First-principles data

| crystal | symmetry | case | method | result | observed |
|---|---|---|---|---|---|
| Sr3Ir2O8 | P-6 | - | r2SCAN | density 6.99 g/cm^3; energy relative to competing phases 17 meV atom⁻¹; cohesive energy 5.23 eV/atom | - |
| CuCoO2 | P4_2/mmc | - | r²SCAN+U | density 5.67 g/cm^3; energy relative to competing phases 63 meV atom⁻¹ | - |
| Li3MgSi4 | C2 | - | r2SCAN | density 2.04 g/cm^3; energy relative to competing phases 88 meV atom⁻¹; cohesive energy 3.25 eV/atom; electronic DOS g(EF) 0.23 per eV per atom | - |
| KScS2 | R-3m | - | r²SCAN+rVV10 | density 2.71 g/cm^3; energy relative to competing phases -102 meV atom⁻¹; cohesive energy 4.88 eV/atom | - |
| Sc4MgO | C2/c | - | r2SCAN | density 3.06 g/cm^3; energy relative to competing phases 67 meV atom⁻¹; cohesive energy 4.47 eV/atom; electronic DOS g(EF) 0.88 per eV per atom | - |
| MgNb6O16 | P1 | spin-restricted | r2SCAN | density 5.05 g/cm^3; cohesive energy 6.57 eV/atom | - |
| LiTi2O3 | P4/mmm | - | r2SCAN | density 3.86 g/cm^3; energy relative to competing phases 191 meV atom⁻¹; cohesive energy 5.90 eV/atom; electronic DOS g(EF) 0.26 per eV per atom | - |
| Na4Li2O | P-3m1 | - | r2SCAN | density 1.27 g/cm^3; energy relative to competing phases 189 meV atom⁻¹; cohesive energy 2.13 eV/atom; electronic DOS g(EF) 0.25 per eV per atom | - |
| cubic ZrC | - | - | r2SCAN | density 6.56 g/cm^3; energy relative to competing phases -65 meV atom⁻¹; cohesive energy 7.65 eV/atom; electronic DOS g(EF) 0.13 per eV per atom | density = 6.6 g/cm³ (cubic face-centered), cohesive energy = 7.86 eV per atom (NaCl-type) |
| Cu3SeS2 | Imm2 | - | r2SCAN | density 5.09 g/cm^3; energy relative to competing phases 16 meV atom⁻¹; cohesive energy 3.60 eV/atom; electronic DOS g(EF) 0.81 per eV per atom | - |
| LiCa2Ge6 | Amm2 | - | r2SCAN | density 4.68 g/cm^3; energy relative to competing phases 161 meV atom⁻¹; cohesive energy 3.51 eV/atom; electronic DOS g(EF) 0.35 per eV per atom | - |
| Ba3SrZr4O12 | Cmcm | - | r2SCAN | density 5.99 g/cm^3; energy relative to competing phases 11 meV atom⁻¹; cohesive energy 6.81 eV/atom | - |
| Dy3BiO3 | P-1 | - | r2SCAN | density 8.48 g/cm^3; energy relative to competing phases -11 meV atom⁻¹ | - |
| Y7ZrW4N16 | P-1 | - | r2SCAN | density 6.53 g/cm^3; cohesive energy 6.58 eV/atom | - |
| PbTeO4 | P2_1/c | - | r2SCAN | density 7.59 g/cm^3; energy relative to competing phases 46 meV atom⁻¹; cohesive energy 3.89 eV/atom | - |
| Sr4Al7Ge16 | P-43n | - | r2SCAN | density 4.52 g/cm^3; energy relative to competing phases 73 meV atom⁻¹; cohesive energy 3.77 eV/atom; electronic DOS g(EF) 0.18 per eV per atom | - |
| ZnH2 | P42/mnm | - | r2SCAN | density 4.40 g/cm^3; energy relative to competing phases 168 meV atom⁻¹; cohesive energy 1.88 eV/atom | - |
| tetragonal SnP | - | - | r2SCAN | density 5.54 g/cm^3; energy relative to competing phases 41 meV atom⁻¹; electronic DOS g(EF) 0.24 per eV per atom | density = 5.68 g/cm³ (GeP type, tetragonal, high-pressure phase quenched to ambient, powder X-ray diffraction) |
| Ni5BeGeSi | Amm2 | - | r2SCAN | density 8.00 g/cm^3; cohesive energy 4.83 eV/atom; electronic DOS g(EF) 0.544 per eV per atom | - |
| ScMgAl2 | P4/mmm | - | r²SCAN+rVV10 | density 2.76 g/cm^3; energy relative to competing phases 37 meV atom⁻¹; cohesive energy 3.74 eV/atom; electronic DOS g(EF) 0.29 per eV per atom | - |
| Fe3Co3Ni2 | Pmmm | - | r2SCAN | density 8.52 g/cm^3; energy relative to competing phases 108 meV atom⁻¹; cohesive energy 4.75 eV/atom; electronic DOS g(EF) 0.68 per eV per atom | - |
| Sr3PdO4 | Pnma | - | r²SCAN+rVV10 | density 5.81 g/cm^3; energy relative to competing phases 84 meV atom⁻¹; cohesive energy 5.14 eV/atom | - |
| TlInSeS | R3m | - | r2SCAN | density 6.94 g/cm^3; energy relative to competing phases 22 meV atom⁻¹; cohesive energy 3.16 eV/atom | - |
| Ta3Rh4In2Sb3 | P-43m | - | r²SCAN+rVV10 | density 10.93 g/cm^3; cohesive energy 5.65 eV/atom | - |
| Ba2SrC4N2 | P2_1/c | - | r2SCAN | density 4.32 g/cm^3; energy relative to competing phases -57 meV atom⁻¹; cohesive energy 5.67 eV/atom | - |
| TaMoN | P4/nmm | - | r2SCAN | density 13.06 g/cm^3; energy relative to competing phases 19 meV atom⁻¹; cohesive energy 7.01 eV/atom; electronic DOS g(EF) 0.23 per eV per atom | - |
| Cr2O4F | C2/c | - | r2SCAN | density 3.48 g/cm^3; energy relative to competing phases 4 meV atom⁻¹; cohesive energy 4.93 eV/atom | - |
| As2TeS2 | Pnn2 | - | r2SCAN | density 4.01 g/cm^3; energy relative to competing phases 25 meV atom⁻¹; cohesive energy 2.89 eV/atom | - |
| RuB | I41md | - | r2SCAN | density 9.18 g/cm^3; energy relative to competing phases 80 meV atom⁻¹; cohesive energy 6.52 eV/atom; electronic DOS g(EF) 0.61 per eV per atom | - |
| CaPr2Ni2 | R-3m | - | r2SCAN | density 5.03 g/cm^3; energy relative to competing phases 4 meV atom⁻¹; electronic DOS g(EF) 1.03 per eV per atom | - |
| Cs2TlAs7 | P2_12_12_1 | - | r²SCAN+rVV10 | density 4.89 g/cm^3; energy relative to competing phases 32 meV atom⁻¹; cohesive energy 2.84 eV/atom | - |
| RuAl2 | P6_3/mmc | - | HSE06+D3 | density 5.61 g/cm^3; energy relative to competing phases 652 meV atom⁻¹ | RuAl2 (Fddd): density = 6.206 g/cm³ (X-ray) |